formula & space group & system & method & remark & electron work function [eV] \\
\hline
Al₄MgSr(10-10) slab & P6/mmm & 4.0 Å film & HLE17 & - & 4.95 \\
BiGaTe₂(10-10) slab & R-3m & 6.3 Å film & DFT (r2SCAN) & - & 4.31 \\
MnRh₃Sc₂(1 0 0) slab & Cmmm & 4.4 Å film & hybrid DFT (HSE06) & doubtful & 3.97 \\
LaNi2Ga & R-3m & (11-20) surface, 12.4 Å film & HSEsol & - & 3.53 \\
MnNi₅(0 1 0) slab & Cmmm & 5.2 Å film & DFT (LDA) & - & 4.82 \\
AlLa₅Mg₄(1 1 0) slab & P4/mmm & 10.9 Å film & BLYP & - & 2.04 \\
AuMg₂Rh(1 1 0) slab & P4/mmm & 13.7 Å film & hybrid DFT (HSE06) & - & 4.36 \\
InO₄Ru & - & (001)-oriented film, about 8 Å thick (on the ordered crystal's own axes), with Se for the outermost O & DFT (r2SCAN) & - & 5.52 \\
Ag₃Au₄La₂ & - & (001)-oriented film, about 7 Å thick (on the ordered crystal's own axes), with Zn for the outermost Au & DFT (r2SCAN) & - & 3.65 \\
CuLa₈Sn₂(0 1 0) slab & P-1 & 19.3 Å film & DFT-PBEsol & - & 3.20 \\
GeNiZr(11-20) slab & P6₃mc & 8.1 Å film & r²SCAN+rVV10 & - & 4.19 \\
MgSe₂Zr(10-10) slab & P6₃/mmc & 9.6 Å film & SG4 & - & 3.71 \\